We ran TPSS on CsBr2F in P4/mmm (+3% biaxial strain in the (001) plane) and found that its calculated Eg^dir is 2.124 eV.